Computed values

[DFT-r2SCAN] low-density a-InGaZnO4 model with ρ = 5.24 g·cm⁻³, H on metal at an O vacancy holding one H (charge +1) (remark: such values missed their lab check, which had only other elements; a learned potential made the glass; some sites aren't minima in HSE06; some sites include a lasting rearrangement of the glass): mean abs(C_Q) for ²H over 24 sites = 0.068 MHz, ²H nuclear quadrupole coupling constant C_Q (absolute value, minimum over 24 sites) = 0.044 MHz, ²H C_Q magnitude (max. of 24 sites) = 0.094 MHz, variability (1 SD) in the magnitude of the ²H QCC (C_Q) across 24 sites = 0.014 MHz, size of the quadrupole coupling C_Q of ²H (mean over the 4 sites where it's bonded to 1 Ga) = 0.073 MHz, size of the quadrupole coupling C_Q of ²H (mean over the 3 sites where it's bonded to 2 Ga) = 0.073 MHz